| compound | symmetry | system | method | remark | principal ¹³C hyperfine coupling constant of smallest magnitude [MHz] | ¹³C hyperfine principal value A2 (intermediate in magnitude) [MHz] | ¹³C hyperfine tensor eigenvalue with the largest absolute value [MHz] | core polarisation term of the ¹³C isotropic HFCC [MHz] |
|---|---|---|---|---|---|---|---|---|
| 4H-silicon carbide | - | Zn_Si, 4H polytype, charge 0, spin 1, on the hexagonal site of Si, about Cs symmetry, nucleus: C with 3 Si at 1.85 to 1.87 Å and 1 Zn at 2.12 Å, with the most spin | HSE06 hybrid DFT | - | 0.01 | 2.22 | 61.7 | -24.3 |
| carbon | Fd3̄m, cubic | Cu_C, charge 0, spin 3/2, about Td symmetry, nucleus: C with 4 C at 1.53 to 1.54 Å, 5.05 Å from the atom with the most spin, mean of 12 alike | HSE06 hybrid DFT | - | 1.01 | 1.13 | 2.32 | -0.28 |
| c-silicon | - | (Cᵢ + Zn_Si) complex, charge -1, spin 1/2, about C2v symmetry, nucleus: C with 2 Si at 1.79 to 1.80 Å and 1 Zn at 1.94 Å, part of the defect and with the most spin | HSE06 hybrid DFT | a lower, rearranged state exists | 6.84 | 10.9 | 159 | -61.0 |